DFT results

At the r2SCAN level, NbMoCSi (space group R3m) (-3.6% biaxial strain in the (11-20) plane) shows a DOS within ~0.2 eV of EF of 0.689 states/eV per atom, a mean Fermi speed of 3.971 10⁵ m/s, an energy difference ΔE with respect to the unstrained lattice of 29.63 meV per atom and a mean biaxial stress (tension positive) of -10.16 GPa. According to PBE, HgSbSe₂ (space group P3m1) has a DOS within ~0.2 eV of EF of 0.631 states/eV per atom and a mean Fermi speed of 2.560 10⁵ m/s. At the PBE level, TaSbS5 (space group I4mm) shows a DOS within ~0.2 eV of EF of 0.444 states/eV per atom. At the LDA level, SnCdSeTe (space group Pmn21) (on the lattice of SnGeSeTe) shows a DOS within ~0.2 eV of EF of 0.088 states/eV per atom. According to r²SCAN+rVV10, B2 MgAg (space group Pm3̄m) has a DOS within ~0.2 eV of EF of 0.266 states/eV per atom and a mean Fermi speed of 13.29 10⁵ m/s. According to PW91, Zr₄ZnGeC₂ (space group P6̄m2) has a DOS within ~0.2 eV of EF of 0.563 states/eV per atom. At the PBEsol level, ScPdSn (space group F-43m) shows a DOS within ~0.2 eV of EF of 0.938 states/eV per atom, a mean Fermi speed of 3.352 10⁵ m/s, a Voigt–Reuss–Hill shear modulus of 34.93 GPa, an E_Hill of 94.34 GPa, an elastic stiffness constant C11 of 155.9 GPa and an elastic stiffness constant C12 of 79.74 GPa. At the PBEsol level, Ba₂PbSnO₆ (space group P4/mmm) (remark: doubtful) shows a DOS within ~0.2 eV of EF of 0.047 states/eV per atom.